DFT results

Calculations on an F atom (in F5Mo; bonded to Mo) of the adsorbed product of the step MoF6 → MoF5* + F* on pristine Ru(0001) (surface coverage 0.99 nm⁻²) with PBEsol ΔSCF on r²SCAN+rVV10 geometries (remark: not checked against measurements; the product may have lower forms) yield a core-level F 1s binding-energy shift (relative to F bonded to Mo in gaseous MoF6, after adding the adsorbate-free surface's work function) of -3.94 eV. Calculations on the fluorine interstitial complexed with a substitutional antimony dopant (F_i–Sb_Si) in Si (charge 0, atom: F with 1 Si at 1.76 Å, part of the defect) with r²SCAN ΔSCF (remark: such values missed their lab check, which had only other elements; one k-point can split like atoms by about 0.3 eV) yield a core-level F 1s binding-energy shift (relative to interstitial F at charge +1) of -3.55 eV, an initial-state part of the F 1s shift (relative to interstitial F at charge +1) of -3.03 eV and a final-state (screening) part of the F 1s shift (relative to interstitial F at charge +1) of -0.52 eV.